DFT results

Crystal; System; Functional; Remark; Initial-state Zn 1s binding energy relative to the average for zinc in the defect-free film [eV]; Initial-state ΔBE(Zn 1s) vs. the same atom without the defect [eV]
low-density non-crystalline InGaZnO4 (mass density 4.75 g/cm³); "Zn atom (bonded to 4 O; 2.85 Å from the defect) at an O vacancy (charge 0; the missing O was bonded to 1 In, 1 Ga and 1 Zn; nearest metals In at 1.5 Å, Zn at 1.7 Å, Ga at 2.7 Å, Zn at 2.9 Å and Zn at 3.5 Å)"; DFT-r2SCAN; "not checked against measurements; a learned potential made the glass; includes a lasting rearrangement of the glass; with the core hole its sign may differ"; 0.09; 0.05